LuTa$_{3}$O$_{9}$ [P2$_{1}$/m, monoclinic] by r2SCAN → volume per atom 12.1 Å³ per atom
alpha-CuGaO$_{2}$ by r2SCAN → ε$_{elec}$ from r2SCAN 5.47
Na$_{6}$PdSn$_{2}$ [R$\bar{3}$m, rhombohedral], (11$\bar{2}$6) surface plane by LDA → surface formation energy 0.42 J m⁻²
wurtz-stannite Cu$_{2}$MgSiS$_{4}$ by HSEsol → net magnetic moment μ 0.00 μB/atom
Ti$_{2}$NbO$_{5}$ [C2/m, monoclinic] by r2SCAN → bulk modulus 197 GPa
Hf$_{3}$Se$_{2}$ [I4/mmm, tetragonal] by r2SCAN → elongation of the equilibrium morphology 1, flatness of the equilibrium crystal shape 15.654, Wulff area ratio A$_{hkl}$/A$_{total}$ for the dominant form 89 %, weighted surface energy of the Wulff shape 0.21 J m⁻², sphericity (Wulff construction) 0.35
LuIn7Si8O28 [C2], no spin by r2SCANh → formation energy per atom -2.65 eV/atom
RbTl$_{2}$In$_{2}$ [I4/mmm, tetragonal] by r2SCAN+rVV10 → modulus of rigidity 11 GPa, modulus of elasticity in tension 29 GPa
Cu3Au-type Pt$_{3}$In, (221) surface plane by r2SCAN → surface formation energy 1.58 J m⁻²
Nb$_{4}$VNi$_{4}$P$_{4}$ [I4/m, tetragonal] by r2SCAN → modulus of rigidity 120 GPa, modulus of elasticity in tension 306 GPa
Pb$_{2}$Sb$_{2}$Te$_{5}$ [P$\bar{3}$m1, trigonal], neutral Te vacancy (VTe) by r2SCAN+rVV10 → ΔM$_{tot}$ per vacancy 0.00 Bohr magnetons
Y7ScPd40Sn8 [I4/mmm] by r2SCAN → formation energy per atom -0.71 eV/atom
Ba$_{2}$Ni$_{2}$Hg [Cmmm, orthorhombic] by r2SCAN → formation energy per atom -0.10 eV/atom
UPd2Al3 [P6/mmm], (30-31) surface by r2SCAN → surface formation energy 1.67 J m⁻²
YPd$_{5}$Ga$_{2}$ [I4/mmm, tetragonal] by r2SCAN → modulus of rigidity 58 GPa, modulus of elasticity in tension 154 GPa
tetragonal zircon BiVO$_{4}$, (100) surface plane by r2SCAN+rVV10 → electron affinity (semilocal DFT) 4.80 eV, ionisation potential from a semi-local functional 7.61 eV